Simulation summary

When an O atom (in OH; bonded to H, and to Si of the surface; accepting an H bond from O, donating an H bond to O) of reacted H2O (split into OH (on Si) and H (on O)) on dried a-SiO2 with strained, exposed Si atoms and 1.4 free OH groups per nm² (θ = 0.69 nm⁻²) is calculated with r2SCAN on r2SCAN+rVV10 geometries (remark: one small patch, and a learned potential made the glass; the surface is metastable, as it has a lower form; other products may be lower), the Bader charge of O (ground state) is -1.45 e, the Bader charge of O (with the core hole, counting its charge) is -0.99 e and the adsorbate's gain of Bader electrons with the core hole (which overstates the charge transfer) is 0.21.

We ran r2SCAN on r2SCAN+rVV10 geometries on an O atom (bonded to C and Hf, and to Ru of the surface; one of 3 alike) of intact adsorbed Hf(OMe)4 on clean Ru(0001) (θ = 0.99 nm⁻²) and found that its Bader charge of O (ground state) is -1.19 e, its Bader charge of O (with the core hole, counting its charge) is -0.74 e, its adsorbate's gain of Bader electrons with the core hole (which overstates the charge transfer) is 0.55 and its range of the initial-state O 1s shifts over the like atoms (highest less lowest) is 0.30 eV.